DFT results

[SCAN0] delafossite LaCuO2 in R-3m: calculated smallest direct gap = 4.861 eV
[hybrid DFT (HSE06)] delafossite AgAlO2 in R-3m, -1% biaxial strain in the (0001) plane: calculated smallest direct gap = 4.176 eV
[DD-r2SCANH] CCl₂F₂ in Fdd2, no. 43, under 3 GPa: calculated smallest direct gap = 9.704 eV
[DD-r2SCANH] CdHgZnTe₃ in Cm, no. 8: calculated smallest direct gap = 1.206 eV
[DFT (PBEsol)] ordered Mg₀.₂₅Hg₀.₇₅S in I-42m, no. 121: calculated smallest direct gap = 0.363 eV
[hybrid DFT (HSE06)] Cd₂Zn₄S₃Se₃ in P3m1, no. 156: calculated smallest direct gap = 1.736 eV
[DFT (LDA)] Li₂O in Pnma, no. 62: calculated smallest direct gap = 5.720 eV
[B1WC] Ba₂ZrGeO₆ in P4/mmm, no. 123: calculated smallest direct gap = 3.546 eV